Computed values

amorphous In-Ga-Zn-O (In:Ga:Zn = 2:2:1), O atom (bonded to 2 Ga and 2 Zn; 3.25 Å from the defect) at interstitial H (charge +1; as a hydroxyl; nearest metals Ga at 2.4 Å, Zn at 2.6 Å, In at 2.7 Å, Ga at 2.8 Å and In at 2.9 Å) by LAK on r2SCAN geometries (remark: such values missed their lab check; a learned potential made the glass) → C_Q (e²qQ/h) of ¹⁷O -2.52 MHz
low-density non-crystalline InGaZnO4 (mass density 5.24 g/cm³), O atom (bonded to 1 In and 3 Zn; 2.67 Å from the defect) at an O vacancy (charge +2; the missing O was bonded to 3 In and 1 Zn; nearest metals In at 2.4 Å, In at 2.6 Å, Zn at 2.8 Å, In at 3.2 Å and Zn at 3.3 Å) by LAK on r2SCAN geometries (remark: such values missed their lab check; a learned potential made the glass; includes a lasting rearrangement of the glass) → C_Q (e²qQ/h) of ¹⁷O -2.25 MHz
amorphous In-Ga-Zn-O (In:Ga:Zn = 5:1:6), O atom (bonded to 1 In, 2 Ga and 1 Zn; 3.00 Å from the defect) at interstitial H (charge -1; as H on metal; nearest metals Ga at 1.6 Å, Ga at 2.4 Å, Zn at 2.4 Å, Zn at 2.9 Å and In at 3.2 Å) by r2SCAN (remark: such values missed their lab check; a learned potential made the glass; usually not the lowest form at this charge) → C_Q (e²qQ/h) of ¹⁷O 2.64 MHz, asymmetry η_Q of the quadrupole coupling tensor 0.70
amorphous Ga-Zn oxide (Ga:Zn = 1:2), O atom (neighbours Ga at 1.86 Å (which has 4 O), Ga at 1.91 Å (4 O), Zn at 2.05 Å (4 O), Zn at 2.05 Å (4 O); 3.43 Å from the defect) at an O vacancy (charge +2; the missing O was bonded to 1 Ga and 2 Zn; nearest metals Zn at 2.5 Å, Zn at 2.5 Å, Ga at 2.9 Å, Ga at 3.1 Å and Ga at 3.4 Å) by LAK on r2SCAN geometries (remark: such values missed their lab check; a learned potential made the glass; includes a lasting rearrangement of the glass) → C_Q (e²qQ/h) of ¹⁷O -2.44 MHz, asymmetry η_Q of the quadrupole coupling tensor 0.44